saddle point for the gas-phase Si(CH3)4 + Zn(C2H5)2 → Si(CH2CH3)(CH3)3 + Zn(C2H5)(CH3) ligand-exchange reaction, on the S = 0 spin surface
functional: ωB97X-D3(BJ)
r(Si–C) for the bond being broken: 2.33 angstrom
MBO(Si–C) for the breaking bond: 0.42
r(Zn–C) for the bond being broken: 2.16 angstrom
MBO(Zn–C) for the breaking bond: 0.42
Si···C separation in the nascent bond: 2.28 angstrom
Mayer bond order between the bond-forming Si and C atoms: 0.51